First-principles data

1. gallium monoarsenide, N$_{\mathrm{As}}$-V$_{\mathrm{Ga}}$ complex, charge state -1, S = 1, approximately Cs symmetry: PBEsol on HSE06 geometries total spin-up minus spin-down population of the As atoms 1.61 electrons, total spin-up minus spin-down population of the Ga atoms 0.34 electrons, total spin-up minus spin-down population of the N atoms 0.05 electrons
2. wurtzite ZnO (P63mc), As on Zn's site, charge +2, spin 1/2, about C3v symmetry: PBEsol on HSE06 geometries (remark: this charge is never the stable one) total spin-up minus spin-down population of the As atoms 0.18 electrons, total spin-up minus spin-down population of the O atoms 0.69 electrons, total spin-up minus spin-down population of the Zn atoms 0.13 electrons